DFT results

| crystal | case | functional | remark | result |
|---|---|---|---|---|
| bare monoclinic ZrO2(001) | ordered monolayer of the amine C8H19N (R-NH2 → RNH2*, R = octyl), 2.48 molecules per nm², 2 per cell | rev-vdW-DF2 | this kind of calculation missed its lab check; includes a rearrangement of the surface | monolayer thickness (top atom of the uncoated surface to top atom of the molecules, excluding H) 5.8 Å |
| single cobalt adatom on Mo(110) whose surface layer is a quarter Sb | - | r2SCAN+rVV10 | the adatom is metastable, as it's lower once it enters or rearranges the surface; functionals disagree on its spin; the added element's arrangement is assumed | energy change on exchange with a top-layer atom -1.702 eV |
| tetragonal rutile O2Sn | Ni atom occupying a Sn lattice site, charge +1, spin 1/2, about C2v symmetry, nucleus: Sn with 6 O at 2.02 to 2.30 Å, 2.3 Å from the atom with the most spin, mean of 2 alike | DD-PBE0 on HSE06 geometries | - | site spin magnetisation (Voronoi-cell integration) -0.005 electrons |
| Hf(CH3OH)(MeCp)2(NH2) adsorbed on Hf/N-terminated HfN(100) | - | optB88-vdW//rev-vdW-DF2 | the same calculation in rev-vdW-DF2 missed its lab check; some starts fell apart, so it may be short-lived | E_f [Hf(s)/CH4(g)/H2O(g)/NH3(g)/H2(g) references] 8.54 eV |